Simulation summary

According to DFT-PBEsol, the band of the O-H stretch of weakly hydrogen-bonded OH bonded to Si (2 modes per cell) at the reacting site after the step In-O-H* + HfCl4 → In-O-HfCl3* + HCl (earlier: InMe3 binds at O-H and loses Me as CH4, then H2O replaces the grafted group's Me with OH, releasing CH4 (twice)) on low-cristobalite SiO$_2$(101) (single-silanol coverage: 4.9 nm⁻²) (1.6 nm² supercell) (remark: not checked against measurements; another conformer than in r2SCAN+rVV10; the product may have lower forms) has an absolute IR intensity A per cell (E-field perpendicular to the surface) of 180 km/mol.